First-principles data

Q: What does DFT-PBEsol give for Sc3Mn2Ag in P4/mmm?
A: The density is 5.776 g/cm³, the mean distance to the nearest neighbour is 2.766 Å, the lattice constant a is 3.136 Å, the lattice constant c is 10.31 Å and the mean distance from the Sc site to its first shell of neighbours is 2.844 Å.